crystal	system	theory	remark	result
H/Si(100)-(2×1) with H-Si-Si-H dimers	etch step (*O)2(*SiH)SiH + H(g) → (*O)(*SiH)SiH• + *OH (H• breaking the Si-O back bond, from the O side; O inserted in two of its back bonds), simulation cell of 1.18 nm²	rev-vdW-DF2//r2SCAN+rVV10	not checked against measurements	reaction energy (from the separated reactants to the product) -0.31 eV
surface reaction CH3N* → CH2N* + H* on the Si-terminated PtSi(011) surface (axes b < a < c)	-	rev-vdW-DF2	not checked against measurements; the surface itself rearranges	reaction energy (each species adsorbed separately) -0.37 eV
surface reaction Al(acac)Cl(ads) → AlCl(ads) + acac(ads) on the Al/Co termination of CoAl(110)	acac: acetylacetonate	RPBE//rev-vdW-DF2	this method puts whole depositions too far uphill; the program warned about an electronic state	reaction energy (each species adsorbed separately) 0.42 eV
bare W(110)	reaction Ta(NMe2)5 → Ta(NMe2)4* + NMe2* (Ta(NMe2)5 = pentakis(dimethylamido)tantalum), 1.13 nm² cell	RPBE//r2SCAN+rVV10	not checked against measurements	reaction energy (from the separated reactants to the adsorbed products, with the surface annealed) -0.12 eV